Calculated properties

Formula, Symmetry, System, Theory, Remark, Result
OH-functionalized amorphous SiO2 (4.1 groups/nm²), -, "reaction O-H* + SiH3Me → O-SiH2Me* + H2 (first ligand exchange), periodic cell with a 1.45 nm² cross section", RPBE//r2SCAN+rVV10, r2SCAN+rVV10 missed its lab check on barriers; one patch of a glass that a learned potential made, "energy barrier relative to the adsorbed reactants 1.68 eV; energy of the transition state with respect to the infinitely separated reactants 1.81 eV; reverse barrier height measured from the adsorbed product state 2.30 eV; overall Ea (max. rise from any state to a later state, incl. desorption) 1.81 eV"
bare monoclinic WO3(001), -, "ordered monolayer of the alcohol C8H18O (R-OH → RO* + H*, R = octyl, H* on a surface anion), 1.84 molecules per nm², 1 per cell", rev-vdW-DF2, "this kind of calculation missed its lab check; such changes were mostly too negative; protons moved, so the layer isn't quite the equation's product", "change in work function after coating, taken as the vacuum-level step with band bending neglected -1.15 eV"
Cl-terminated Ge(100)-(2×1) (one Cl per dimer atom), -, "etch step (*Ge)2(*GeCl)GeCl + Br2(g) → (*Ge)2GeBrCl + *GeBrCl (Br2 breaking the Ge-Ge dimer bond), periodic slab with a lateral area of 1.28 nm²", transition-state theory on HSE06-D3(BJ)//r2SCAN+rVV10, r2SCAN+rVV10 missed its lab check on barriers; a lower path may exist, log10 of the elementary-step rate per free surface site in s⁻¹ from the gas at p = 1 Torr and T = 25 °C -2.4; log10 of the elementary-step rate per free surface site in s⁻¹ from the gas at p = 1 Torr and T = 250 °C -0.5; log10 of the elementary-step rate per free surface site in s⁻¹ from the gas at p = 1 Torr and T = 600 °C 0.6; log10 of the rate constant in s⁻¹ for reaction from the adsorbed state at 25 °C 4.1; log10 of the rate constant in s⁻¹ for reaction from the adsorbed state at 250 °C 7.5; log10 of the rate constant in s⁻¹ for reaction from the adsorbed state at 600 °C 9.3
"conversion of the ring substituent C(CH2)(CH3) to C(CH)(CH3) in adsorbed cyclo[C(C(CH2)(CH3))CHCHC(CH3)CHCH], with release of H* onto Ru(10-11)", -, -, optB88-vdW//rev-vdW-DF2, not checked against measurements, energy of reaction with all species adsorbed separately -0.15 eV
pair of neutral K and Ca atoms in vacuum, -, "state: lowest found, energy reference: free atoms", scalar-relativistic PBE0, not checked against measurements, interaction potential at an internuclear distance of 3 Å 0.640 eV; interaction potential at an internuclear distance of 3.25 Å 0.231 eV; interaction potential at an internuclear distance of 3.5 Å -0.019 eV; interaction potential at an internuclear distance of 3.75 Å -0.155 eV
gaseous SiHFI, -, name: fluoroiodosilyl radical, ωB97M-V//ωB97X-D3(BJ), -, energy of the relaxed cation relative to the cation at the neutral geometry -1.06 eV; E(anion//anion) − E(anion//neutral) -0.86 eV
antipolar orthorhombic Pbca HfO2 with a cerium cation fraction of 6.25%, -, "epitaxially strained to the (001) plane of the polar phase at +2% biaxial strain, in its own lowest-energy orientation, single Hf30Ce2O64 SQS", r2SCAN+rVV10, -, "effective number of nearest neighbors of Ce 6.8; d_mean(Ce), bond length 2.275 Å; effective number of nearest neighbors of Hf 6.8; d_mean(Hf), bond length 2.151 Å; effective number of nearest neighbors of O 3.4; d_mean(O), bond length 2.154 Å"
gas-phase silylation reaction TaCl5 + SiHCl3 → Ta(SiCl3)Cl4 + HCl, -, -, transition-state theory with Eckart tunneling on PW6B95-D3(BJ)//ωB97X-D3(BJ), not checked against measurements, log₁₀ of the rate coefficient in cm³ molecule⁻¹ s⁻¹ at 100 °C in the high-pressure limit -34.3; log₁₀ of the rate coefficient in cm³ molecule⁻¹ s⁻¹ at 200 °C in the high-pressure limit -30.3; log₁₀ of the rate coefficient in cm³ molecule⁻¹ s⁻¹ at 300 °C in the high-pressure limit -27.6; log₁₀ of the rate coefficient in cm³ molecule⁻¹ s⁻¹ at 400 °C in the high-pressure limit -25.7
magnesium aluminum silicide (MgAlSi), Pnma, -, r²SCAN, not checked against measurements, Mg s-state weight in the summed PDOS at EF 14 %; Mg-p fraction of the projected DOS at the Fermi energy 7 %; Mg-d fraction of the projected DOS at the Fermi energy 1 %; Al s-state weight in the summed PDOS at EF 15 %; Al-p fraction of the projected DOS at the Fermi energy 28 %; Al-d fraction of the projected DOS at the Fermi energy 3 %
InGaZnO4 (IGZO), P2/m, "vacancy on the indium sublattice, ordered cation arrangement, most stable geometry at each charge q", HSE, a doubtful state; not checked against measurements, ε(0/-2) − Ev 1.42 eV; pressure coefficient of the energy separation from the VBM up to the (0/-2) level -19 meV/GPa; linear pressure coefficient of E_CBM − ε(0/-2) 42 meV/GPa
HCOOH adsorbed on Ir(111) precovered with 11.6 F per nm², -, 1.03 nm² cell, rev-vdW-DF2, -, Bader charge on the adsorbate (net) 0.22 e; adsorbate-induced work function change -0.94 eV; highest unscaled harmonic adsorbate frequency ω_max 3031 cm⁻¹
gas-phase protolysis Ni(CH2CHCH2)Cp + HCl → NiCpCl + CH3CHCH2, -, -, ωB97M-V//ωB97X-D3(BJ), -, Eckart tunnelling factor for the highest-energy transition state of the triplet pathway at 100 °C 1; Eckart tunnelling factor for the highest-energy transition state of the triplet pathway at 200 °C 1; Eckart tunnelling factor for the highest-energy transition state of the triplet pathway at 300 °C 1; Eckart tunnelling factor for the highest-energy transition state of the triplet pathway at 400 °C 1
O at the Σ7(321)[-111] symmetric tilt GB in fcc Cu, -, "interstitial site, solute coverage 4.18 atoms/nm²", r²SCAN, the solute changed the boundary's structure, "shortest O-Cu contact 1.99 Å; Bader charge qB of the O impurity -1.09 e; increase in normal expansion over the pure, solute-free grain boundary 0.19 Å"
gaseous SnBr2, -, name: tin dibromide, PBE0-D3(BJ)//ωB97X-D3(BJ), not checked against measurements, ionization energy without geometry relaxation 9.54 eV; adiabatic IE 9.38 eV; vertical first electron affinity 1.49 eV; adiabatic electron affinity 1.73 eV; anion VDE 1.83 eV
MoCl4, P-31m, -, r2SCAN+rVV10//rev-vdW-DF2, not checked against measurements; has imaginary modes; open d shells are described poorly without a U, "Gibbs formation energy at 200 °C under 1 bar Cl2, from solid Mo, harmonic phonons -0.781 eV atom⁻¹; Gibbs formation energy at 300 °C under 1 bar Cl2, from solid Mo, harmonic phonons -0.718 eV atom⁻¹; Gibbs formation energy at 400 °C under 1 bar Cl2, from solid Mo, harmonic phonons -0.655 eV atom⁻¹"
wurtzite-structure Al0.75Sc0.25N containing 2.08 at.% calcium and 2.08 at.% zirconium relative to total cations, -, "no applied stress, one SQS realization with cell contents Al34Sc12ZrCaN48", HSE, the same calculation in r2SCAN+rVV10 missed its lab check, electromechanical coupling coefficient k_t² 16.1 %
a free-standing (010) film of 7 cation layers cut from monoclinic (P21/c) ZrO2, -, bare, r2SCAN+rVV10, the same calculation in HSE06 missed its lab check; the k-mesh can miss a band edge, IE from the bulk valence band edge (two-face mean) 8.09 eV
interstitial H in amorphous In-Ga-Zn oxide (In:Ga:Zn = 2:1:1), -, mean over sites, HSE, "a learned potential made the glass; not checked against measurements; some of its traps are shallow in r2SCAN, and may ionise in a larger cell", energy of a hydroxyl with two nearby trapped electrons relative to the hydride in charge state -1 -0.49 eV
rearrangement of adsorbed Ta(CH3O)2(NH) to adsorbed Ta(CH3OH)(CH3O)N on the N-terminated (10-11) surface of ε-TaN, -, -, optB88-vdW//rev-vdW-DF2, the same calculation in rev-vdW-DF2 missed its lab check, activation energy (Ea) relative to the adsorbed reactant state 1.91 eV
substitutional tin on an ruthenium site in a-Ru37Ta37N26, -, avg. over sites, r²SCAN, not checked against measurements; a learned potential made the glass; only 2 sites gave a value, E_sub with μ_Sn and μ_Ru set to the bulk elements 0.53 eV
o-hafnium oxide, Pca21, "vacancy on the hafnium sublattice, M_tot = 0 μ_B at q = -2, M_tot = 1 μ_B at q = -3, metastable state at q = -2", DD-r2SCAN, one charge is never the lowest (negative U), ε(-2/-3) − Ev 1.84 eV; Ec − ε(-2/-3) 5.04 eV
an isolated pair of neutral H and I atoms, -, "lowest electronic state found, relative to the separate atoms", scalar-relativistic PBE0, not checked against measurements, interaction potential at an internuclear distance of 0.05 Å 9857.4 eV; interaction potential at an internuclear distance of 0.07 Å 6149.8 eV; interaction potential at an internuclear distance of 0.1 Å 3567.1 eV; interaction potential at an internuclear distance of 0.125 Å 2468.3 eV; interaction potential at an internuclear distance of 0.15 Å 1804.6 eV; interaction potential at an internuclear distance of 0.2 Å 1079.4 eV
pair of neutral Os and Pt atoms in vacuum, -, "state: lowest found, energy reference: free atoms", scalar-relativistic CCSD(T), "not checked against measurements; lacks spin-orbit coupling, which matters here", interaction potential at an internuclear distance of 1.1 Å 190.2 eV; interaction potential at an internuclear distance of 1.2 Å 116.0 eV; interaction potential at an internuclear distance of 1.3 Å 70.22 eV; interaction potential at an internuclear distance of 1.4 Å 41.93 eV; interaction potential at an internuclear distance of 1.5 Å 24.44 eV; interaction potential at an internuclear distance of 1.6 Å 13.65 eV
HCOOH(a) → CHOH(a) + O(a) on the Mo(110) surface with a preadsorbed fluorine density of 10.7 atoms/nm², -, simulation cell of 1.12 nm² in the surface plane, r2SCAN+rVV10//rev-vdW-DF2, "the same calculation in rev-vdW-DF2 missed its lab check on clean surfaces' barriers; the layer rearranges into a higher form than its reference, and a lower one may exist; the layer has a lower arrangement that the search missed; the barrier may be far too high, as the top wasn't joined to the reactant; no saddle, as the path falls straight to the products", Ea along the proposed path (from the adsorbed reactant) 0.53 eV; energy of the highest point on the proposed reaction path with respect to the isolated adsorbed products 1.68 eV
gas-phase complex formed between MoF6 and Si(NH2)4 before they react to yield Mo(NHSi(NH2)3)F5 and HF, -, singlet; second reactant: a molecular model of an amino group; surface modeled: silicon nitride, ωB97X-D3(BJ), -, d(Mo–F) for the bond broken by the reaction 1.86 Å; Mo–F Mayer BO (bond cleaved in the reaction) 0.95; d(H–N) for the bond broken by the reaction 1.02 Å; H–N Mayer BO (bond cleaved in the reaction) 0.92; separation of the molybdenum and nitrogen atoms between which the reaction forms a bond 2.24 Å; Mo–N Mayer BO (bond made in the reaction) 0.65
trigonal yttrium oxyfluoride, -, nitrogen interstitial, DD-RSH-CAM, a lower state may be missing; the host's gap may be too wide; this method missed its lab check, ε(+2/+1) − Ev 3.47 eV; Ec − ε(+2/+1) 5.06 eV; ε(+1/-1) − Ev 4.12 eV; Ec − ε(+1/-1) 4.40 eV
"Sr2TiO4:La,Na (RP structure, 2 La_Sr and 2 Na_Sr per 4 f.u.)", -, "lowest arrangement found, stress-free, space group Cmm2", r2SCAN+rVV10, not checked against measurements, average bond length at the La sites 2.563 Å; smallest nearest-neighbor distance around La 2.394 Å; effective number of neighbours coordinating lanthanum 8; largest lanthanum shift from the ideal position 0.07 Å; average bond length at the Na sites 2.647 Å; smallest nearest-neighbor distance around Na 2.404 Å
reactant complex of the gas-phase protolysis Ru(EtCp)(dmpd) + HCl → Ru(dmpd)Cl + EtCpH, -, "singlet; EtCpH: 1-ethylcyclopentadiene, dmpd: 2,4-dimethylpentadienyl", ωB97X-D3(BJ), -, d(Ru–C) for the bond broken by the reaction 2.18 Å; Ru–C Mayer BO (bond cleaved in the reaction) 2.24; d(H–Cl) for the bond broken by the reaction 1.31 Å; H–Cl Mayer BO (bond cleaved in the reaction) 0.86; separation of the ruthenium and chlorine atoms between which the reaction forms a bond 3.83 Å; Ru–Cl Mayer BO (bond made in the reaction) 0.04
rutile TiO2 with 2 Al for Ti and 1 O vacancy in 16 formula units, -, "lowest arrangement found, (101) film at -1% biaxial strain, space group P1, the ideal rutile cell's axes, single domain at 0 K and fixed strain", GGA-PBEsol, "the same calculation in r2SCAN+rVV10 missed its lab check; the rutile cell can't hold a distortion that may lower it; for one orientation of the dopants; seems to include a switch that may be irreversible; the cell is polar, so this may be a frozen ferroelectric's response; undoped rutile TiO2 comes out much too soft", "through-thickness large-signal dielectric constant κ for a ±1 MV/cm field swing 226; electric-field-induced polarisation at 1 MV/cm along the stiffer of the two film-normal directions 17.00 μC cm⁻²; capacitive energy density at 1 MV/cm (E ⊥ film plane, stiffer bias direction) 5.50 J/cm³"
gas-phase ligand-exchange reaction WO2Cl2 + AlH3 → WH(O)2Cl + AlH2Cl, -, -, transition-state theory with Eckart tunneling on CCSD(T)//ωB97X-D3(BJ), "not checked against measurements; in ωB97M-V at 300 °C it's limited by collisions, so only an upper bound; overstated, as the saddle lies below the reactants; its basis overbinds saddles with such heavy atoms, so the barrier is probably too low", log₁₀ of the rate coefficient in cm³ molecule⁻¹ s⁻¹ at 100 °C in the high-pressure limit -9.4; log₁₀ of the rate coefficient in cm³ molecule⁻¹ s⁻¹ at 200 °C in the high-pressure limit -9.3; log₁₀ of the rate coefficient in cm³ molecule⁻¹ s⁻¹ at 300 °C in the high-pressure limit -9.3; log₁₀ of the rate coefficient in cm³ molecule⁻¹ s⁻¹ at 400 °C in the high-pressure limit -9.3
"Ir/1H-WS2 free-standing monolayer with one S2 double vacancy, both S atoms of a column removed (one Ir atom)", -, -, HSE06+rVV10 on r2SCAN+rVV10 geometries, not checked against measurements; leaving the opening costs more, "Eb for penetration through the sheet, from the landing site 2.39 eV"
Si-site C at the (110) twin boundary in NiSi (MnP structure type), -, solute coverage of one atom per 0.68 nm², RPBE, not checked against measurements; the fracture surfaces are metastable, "effect of solute on work of separation, per solute atom, Rice-Wang (positive = cohesion-enhancing, negative = embrittling), without solute rearrangement to other surface sites -0.53 eV"